Crystal & Space group & Case & Theory & Result \\
\hline
SnIn2S & I-42d, #122 & Ga in an interstitial position & the study of a defect (r2SCAN+rVV10, against HSE06's band edges) & defect's formation energy in mid-gap, under the growth that favours it 1.01 eV; interstitial's formation energy in mid-gap, from its element 0.93 eV \\
CdI2-type PtO2 & - & substitutional P impurity at the O site & the study of a defect (r2SCAN+rVV10, against HSE06's band edges) & defect's formation energy in mid-gap, under the growth that favours it 7.70 eV \\
ZnCdS2 & P-4m2, #115 & substitutional Li impurity at the Zn site & the study of a defect (r2SCAN, against HSE06's band edges) & defect's formation energy in mid-gap, under the growth that favours it 0.13 eV \\
GaInBa2O5 & Imma, #74 & substitutional N impurity at the O site & the study of a defect (r2SCAN+rVV10, against HSE06's band edges) & defect's formation energy in mid-gap, under the growth that favours it 2.24 eV \\
willemite (Zn2SiO4) & - & substitutional Cu impurity at the Zn site & the study of a defect (r2SCAN, against HSE06's band edges) & defect's formation energy in mid-gap, under the growth that favours it 0.74 eV \\
C2F6 & C2/m, #12 & H in an interstitial position & the study of a defect (r2SCAN+rVV10, against HSE06's band edges) & defect's formation energy in mid-gap, under the growth that favours it 2.54 eV \\
CaSb4Te7 & P-3m1, #164 & substitutional Sn impurity at the Sb site & the study of a defect (r2SCAN+rVV10, against HSE06's band edges) & defect's formation energy in mid-gap, under the growth that favours it -0.10 eV \\
wurtzite ZnS & P6_3mc, #186 & F in an interstitial position & the study of a defect (r2SCAN, against HSE06's band edges) & defect's formation energy in mid-gap, under the growth that favours it 0.89 eV; interstitial's formation energy in mid-gap, from its element -2.02 eV \\
zinc-blende InP & F-43m, #216 & substitutional Be impurity at the In site & the study of a defect (r2SCAN+rVV10, against HSE06's band edges) & defect's formation energy in mid-gap, under the growth that favours it 0.58 eV \\
Al8SbAs7 & F-43m, #216 & substitutional Cr impurity at the Al site & the study of a defect (r2SCAN, against HSE06's band edges) & defect's formation energy in mid-gap, under the growth that favours it 1.44 eV; defect's formation energy in mid-gap on its cheapest site, under the growth that favours it 1.44 eV \\
Ti3Sr4O10 & I4/mmm, #139 & substitutional Cs impurity at the Sr site & the study of a defect (r2SCAN, against HSE06's band edges) & defect's formation energy in mid-gap, under the growth that favours it 1.69 eV \\
NbTaO4 & C2/m, #12 & Br in an interstitial position & the study of a defect (r2SCAN, against HSE06's band edges) & defect's formation energy in mid-gap, under the growth that favours it 0.89 eV; interstitial's formation energy in mid-gap, from its element -0.39 eV \\
Ag2GeTe2Se & Cmc2_1, #36 & Zn in an interstitial position & the study of a defect (r2SCAN+rVV10, against HSE06's band edges) & defect's formation energy in mid-gap, under the growth that favours it 1.66 eV; interstitial's formation energy in mid-gap, from its element 0.39 eV \\
tetragonal SrHfO3 & I4/mcm & K on Sr's site & the study of a defect (r2SCAN, against HSE06's band edges, with one trapped carrier's self-interaction removed) & defect's formation energy in mid-gap, under the growth that favours it -0.92 eV \\
niningerite (MgS) & - & substitutional C impurity at the S site & the study of a defect (r2SCAN, against HSE06's band edges) & defect's formation energy in mid-gap, under the growth that favours it 3.22 eV \\
mullite-type Al4Bi2O9 & - & substitutional Co impurity at the Bi site & the study of a defect (r2SCAN, against HSE06's band edges) & defect's formation energy in mid-gap, under the growth that favours it 1.65 eV \\
Zn3MgSe4 & P-43m, #215 & substitutional As impurity at the Se site & the study of a defect (r2SCAN, against HSE06's band edges) & defect's formation energy in mid-gap, under the growth that favours it 0.82 eV \\
Ag2HgSiTe4 & I-42m & Ru on Ag's site & the study of a defect (r2SCAN+rVV10, against HSE06's band edges) & defect's formation energy in mid-gap, under the growth that favours it 2.80 eV \\
InGa7Sb8 & F-43m & interstitial H & the study of a defect (r2SCAN+rVV10, against HSE06's band edges) & defect's formation energy in mid-gap, under the growth that favours it 2.01 eV \\
ZnMg8N6 & P6_3/mcm, #193 & substitutional Tl impurity at the Zn site & the study of a defect (r2SCAN, against HSE06's band edges) & defect's formation energy in mid-gap, under the growth that favours it 2.32 eV \\
BeCdGe2As4 & I-4 & interstitial Pd & the study of a defect (r2SCAN, against HSE06's band edges) & defect's formation energy in mid-gap, under the growth that favours it 1.70 eV; interstitial's formation energy in mid-gap, from its element 0.96 eV \\
SiO2 & Pm-3m, #221 & substitutional Se impurity at the Si site & the study of a defect (r2SCAN, against HSE06's band edges) & defect's formation energy in mid-gap, under the growth that favours it 1.90 eV \\
Bi2TeO6 & Cmce, #64 & substitutional Mg impurity at the Bi site & the study of a defect (r2SCAN, against HSE06's band edges) & defect's formation energy in mid-gap, under the growth that favours it 1.81 eV \\
Zn4SeS3 & R3m, #160 & Zn self-interstitial & the study of a defect (r2SCAN, against HSE06's band edges) & defect's formation energy in mid-gap, under the growth that favours it 2.13 eV; interstitial's formation energy in mid-gap, from its element 2.13 eV \\
MgCa2O3 & P-3m1, #164 & Sr in an interstitial position & the study of a defect (r2SCAN, against HSE06's band edges) & defect's formation energy in mid-gap, under the growth that favours it 4.87 eV; interstitial's formation energy in mid-gap, from its element 4.75 eV \\
AlInN2 & Pmc2_1, #26 & substitutional Ca impurity at the Al site & the study of a defect (r2SCAN, against HSE06's band edges, with one trapped carrier's self-interaction removed) & defect's formation energy in mid-gap, under the growth that favours it 2.69 eV \\
BiAl2P & I-42d, #122 & N in an interstitial position & the study of a defect (r2SCAN+rVV10, against HSE06's band edges) & defect's formation energy in mid-gap, under the growth that favours it 4.01 eV; interstitial's formation energy in mid-gap, from its element 0.66 eV \\
AlGaAsP & R3m, #160 & substitutional Cu impurity at the Al site & the study of a defect (r2SCAN, against HSE06's band edges, with one trapped carrier's self-interaction removed) & defect's formation energy in mid-gap, under the growth that favours it 1.00 eV \\
MgSnAsP & I212121 & interstitial H & the study of a defect (r2SCAN+rVV10, against HSE06's band edges) & defect's formation energy in mid-gap, under the growth that favours it 1.30 eV \\
uzonite (As4S5) & - & substitutional Ge impurity at the As site & the study of a defect (r2SCAN+rVV10, against HSE06's band edges) & defect's formation energy in mid-gap, under the growth that favours it 1.14 eV \\
Ga2Ag2SeS3 & C2, #5 & substitutional Cu impurity at the Ga site & the study of a defect (r2SCAN, against HSE06's band edges, with one trapped carrier's self-interaction removed) & defect's formation energy in mid-gap, under the growth that favours it 0.77 eV; defect's formation energy in mid-gap on its cheapest site, under the growth that favours it 0.77 eV \\
C & Fd-3m, #227 & Ga on a lattice site & the study of a defect (r2SCAN, against HSE06's band edges) & defect's formation energy in mid-gap, under the growth that favours it 7.34 eV \\